The (001) facet of orthorhombic ZnO in Pbca (8.4 Å film) was studied in HSE06, where its E_vac − E_VBM equals 6.9 eV. As measured, ZnO (P63mc) has an ionisation energy of 7.82 eV (photothreshold).
Within r²SCAN, the (010) surface of RhSbO4 in P21/c (9.2 Å film) is found to have an E_vac − E_VBM of 6.4 eV.
The (11-20) facet of trigonal In₂GaNSb₂ in P3m1 (4.1 Å film) was studied in PBEsol, where its E_vac − E_VBM equals 5.1 eV.
The (010) surface of Pb5S2SeTe2 in C2/m (8.7 Å film) was studied in HISS, where its E_vac − E_VBM equals 5.2 eV.
The (11-20) facet of rhombohedral ordered AlP₀.₄As₀.₄Sb₀.₂ in R3m (8.0 Å film) was studied in TASK, where its E_vac − E_VBM equals 5.4 eV.
Within WC, the (110) facet of tetragonal Pb₃Sn₂S₃Se₂ in I4mm (11.8 Å film) is found to have an E_vac − E_VBM of 4.4 eV.
Neutral Te_S in a sheet of Hf₃S₃Se₂Te (36-atom cell) was studied in PBEsol, where its E_vac − E_VBM equals 5.2 eV.
Within PBEsol, the (100) surface of KCd2F5 in Immm (5.2 Å film) is found to have an E_vac − E_VBM of 6.8 eV.